Calculated properties

DFT-LDA run on tetragonal In3P2Sb [#119] finished: formation energy from the elements = -0.12 eV/atom
SCAN run on orthorhombic Pb2Ru2N3F3 [#42] (remark: doubtful: it includes the strain energy of another functional's geometry) finished: formation energy from the elements = -0.60 eV/atom
r2SCAN+SOC run on B4Ge [R-3m] finished: formation energy from the elements = 0.33 eV/atom
PBE+U run on CdNi3O4 [P1] finished: formation energy from the elements = -0.94 eV/atom
LAK run on Ta2P3 [Pnma] (remark: doubtful: it includes the strain energy of another functional's geometry) finished: formation energy from the elements = -0.50 eV/atom
PET-OMat-S (machine-learned potential) run on orthorhombic tungsten chromium boride WCr2B3 [#38] finished: formation energy from the elements = -0.45 eV/atom
LAK run on orthorhombic tungsten tantalum silicide WTaSi2 [#26] (remark: doubtful: it includes the strain energy of another functional's geometry) finished: formation energy from the elements = -0.12 eV/atom
DFT (PBEsol) run on Ti4CP [I-4m2] finished: formation energy from the elements = -0.53 eV/atom
MACE-MPA-0 (machine-learned potential) run on rhombohedral zirconium tantalum carbide ZrTaC2 [#166] finished: formation energy from the elements = -0.83 eV/atom
DFT (PBE) run on tetragonal ReMnAl2Pb2 intermetallic [#115] (remark: doubtful: it includes the strain energy of another functional's geometry) finished: formation energy from the elements = 0.21 eV/atom
MACE-MPA-0 (machine-learned potential) run on triclinic rubidium tin oxide Rb4SnO4 [#2] finished: formation energy from the elements = -1.59 eV/atom
PW91 run on tetragonal ordered GeZnSe0.5Te1.5 [#123] (remark: doubtful: it includes the strain energy of another functional's geometry) finished: formation energy from the elements = -0.16 eV/atom
DFT (PBEsol) run on tetragonal indium lead oxide InPbO2 [#123] finished: formation energy from the elements = -0.87 eV/atom
r2SCAN meta-GGA run on AuNi3Sn4 [C2/m] (remark: doubtful: it includes the strain energy of another functional's geometry) finished: formation energy from the elements = -0.18 eV/atom
DFT (PBE) run on PrNi9In2 [P4/mbm] finished: formation energy from the elements = -0.20 eV/atom
MACE-MPA-0 (machine-learned potential) run on orthorhombic TiSnAs2S2 [#44] finished: formation energy from the elements = -0.48 eV/atom